We ran PBE+D3(BJ) on cubic BAs [F-43m] and found that its mean electron effective mass is 0.30 m_e.